DFT results

* B on Si's site with added H near the interface of amorphous SiO₂ on amorphous InGaZnO₄ (model 2), 3.0 Å deep in a-SiO₂, measured from interface 1: DFT-HSE06 (remark: one site in one model; one charge is only metastable; this method missed its lab check) (+1/0) charge transition level above the a-InGaZnO₄ VBM -1.03 eV
* oxygen interstitial near the heterointerface of an amorphous Al₂O₃ film on amorphous InGaZnO₄, depth of 2.3 Å in amorphous InGaZnO₄ from interface 1, 2 O neighbor(s) in charge state +2, 2 Ga and 1 Zn neighbor(s) in charge state -2: TASK (remark: one site in one model; one charge is only metastable; the glass itself may hold the carrier; the defect moves or rebonds away from this site; the same calculation in HSE06 missed its lab check) (+1/0) charge transition level above the a-InGaZnO₄ VBM -0.23 eV
* oxygen vacancy near the a-HfO₂/a-InGaZnO₄ interface, site with 1 Ga and 2 Zn neighbors in amorphous InGaZnO₄, 1.4 Å away from interface 1: DFT-HSE06 (remark: one site in one model; one charge is only metastable; the glass itself may hold the carrier; includes a wider rearrangement of the stack; the carrier is trapped on other atoms nearby; not converged with the cell's size; a lower structure may be missing; this method missed its lab check) (+2/+1) charge transition level above the a-InGaZnO₄ VBM 3.23 eV, (+2/+1) charge transition level below the CBM of amorphous InGaZnO₄ -0.61 eV, (+2/+1) charge transition level above the a-HfO₂ VBM 2.97 eV, (+2/+1) charge transition level below the CBM of amorphous HfO₂ 2.58 eV, (+2/0) charge transition level above the a-InGaZnO₄ VBM 2.92 eV, (+2/0) charge transition level below the CBM of amorphous InGaZnO₄ -0.30 eV